Calculated properties

Crystal; Symmetry; Functional; Result
AuInO₄Ra₂; P4/mmm; r²SCAN; V/N 19.1 A^3/atom
PPd₄Si; Pnma; r²SCAN; "lightness in the CIE L*a*b* color space 77; CIELAB a* (+ red, − green) 0.00; b* (CIELAB color) 1; C*ab 1"
AgScTe₂; P2/m; r²SCAN+rVV10; "closest Ag–Te contact distance 2.73 Å; closest Sc–Te contact distance 2.89 Å"
Sn (tin); I4/m; r²SCAN; "lightness in the CIE L*a*b* color space 94; CIELAB a* (+ red, − green) 0.00; b* (CIELAB color) 2; C*ab 2"
Ir₂Ni; Immm; r²SCAN; "average atomic basin volume of nickel from Bader analysis 9.6 Å^3; average atomic basin volume of iridium from Bader analysis 14.7 Å^3"
F₉K₃Mg₂Pd; P3̄m1; r²SCAN; magnetization M 0.00 Bohr magnetons per atom
Ca₂Rh₄SbSn₃; P4̄m2; r²SCAN; enthalpy of formation -0.67 eV atom⁻¹
GaTi₃; Pmmn; r²SCAN; "partial DOS of Ti 3d states at EF per eV and Ti atom 0.79; partial DOS of Ga 4s states at EF per eV and Ga atom 0.007; partial DOS of Ga 4p states at EF per eV and Ga atom 0.15"
B₈La₉Na₃O₂₇; P6̄2m; r²SCAN; "E_above_hull 0.0 meV atom⁻¹; cohesive energy Ec 6.73 eV atom⁻¹; ρ_calc 5.11 g/cm3"
Ag₂BaBi₂Sr; P3̄m1; r²SCAN+rVV10; "ε′(633 nm) 20; imaginary permittivity ε″ at 633 nm 22"
AgCuPd₂; R3m; r²SCAN; "palladium 4d occupation number per atom 9.4; palladium 4d band centre (filled states only, Fermi level at zero) -2.44 eV; copper 3d occupation number per atom 9.8; copper 3d band centre (filled states only, Fermi level at zero) -2.08 eV; silver 4d occupation number per atom 9.9; silver 4d band centre (filled states only, Fermi level at zero) -4.53 eV"
La₂Pd₄Sb₃Sn; P4̄m2; r²SCAN; "ε′(633 nm) 0.19; imaginary permittivity ε″ at 633 nm 16"
Al₇PY₁₂; I4/mcm; r²SCAN; "shortest Al–Al distance 2.75 Å; closest Y–P contact distance 2.97 Å; closest Y–Al contact distance 3.00 Å"
H₆IrK₂; Fm3̄m; HSE; theoretical Eg (direct) 2.23 eV
B₂Br₂H₆; P1̄; HSE; theoretical electronic band gap 5.16 eV
Cu₃SbSe₃; Pnma; r²SCAN shifted to the HSE06 gap; "long-wavelength index of refraction 3.30; ion-clamped dielectric constant 10.9; index of refraction n for 589 nm light 4.29; optical anisotropy Δn in the long-wavelength limit 0.245; optical birefringence at 589 nm 0.625; photon energy at which the direct absorption coefficient reaches 1 μm⁻¹ 1.79 eV"
BaH₄Sr; P4/mmm; r²SCAN; energy offset between the first and second valence bands 1.24 eV
Ac₂H₈Pu; Immm; r²SCAN; V/N 12.6 A^3/atom
C20H30Br2Th; Fmm2; r²SCAN+rVV10; "average Th Bader charge 2.30 e; average C Bader charge -0.09 e; average H Bader charge 0.03 e; average Br Bader charge -0.66 e"
RbHfTiN3; Cmcm; HSE; theoretical electronic band gap 2.01 eV
RhRuV; P3m1; r²SCAN; "ε2 at 0.5 eV excluding the intraband (Drude) term 104; ε2 at 0.75 eV excluding the intraband (Drude) term 65; ε2 at 1 eV excluding the intraband (Drude) term 56; ε2 at 1.25 eV excluding the intraband (Drude) term 52; ε2 at 1.5 eV excluding the intraband (Drude) term 57; ε2 at 2 eV excluding the intraband (Drude) term 52"
Mg₂S₃Sc; P3̄m1; r²SCAN; "Drude plasma energy ħΩ_p 3.16 eV; rms electron group velocity at EF 5.05 ×10⁵ m/s; ρ0λ product 25.2 ×10⁻¹⁶ Ω m²; lowest Drude plasma frequency 1.16 eV; plasma frequency along the direction where it is highest 3.79 eV; ρ0λ along the best axis 17.5 ×10⁻¹⁶ Ω m²"
Ni₂Pt; I4₁/amd; r²SCAN; "average atomic basin volume of nickel from Bader analysis 10.2 Å^3; average atomic basin volume of platinum from Bader analysis 16.5 Å^3"
Al₃CuPt₄; I4/mmm; r²SCAN; "electric field gradient (EFG) Vzz at copper nuclei -2.56 ×10²¹ V/m²; η of the EFG at Cu 0.00; magnitude of the Cu quadrupole coupling constant 13.6 MHz; maximum copper nuclear quadrupole resonance (NQR) frequency 6.80 MHz"